Calculated properties

Calculations on a shorted parallel-plate capacitor made of (0001)-oriented WZ Al0.67Sc0.33N and (111)-oriented, titanium-terminated TiN electrodes (8 cation planes thick, ordered alloy with zigzag chains of the rarer cation, rock-salt TiN strained to fit the film, abrupt single-domain model, with 2/3 N added for each outermost cation at its top interface, polarized toward the top interface) with TASK on r²SCAN+rVV10 geometries (remark: the same calculation in HSE06 missed its lab check; the electrode is strained by up to 5.6%) yield an electron barrier (interface that the polarization points away from) of 0.86 eV, an electron barrier (interface that the polarization points toward) of 2.14 eV, a hole barrier (interface that the polarization points away from) of 3.12 eV and a hole barrier (interface that the polarization points toward) of 1.84 eV.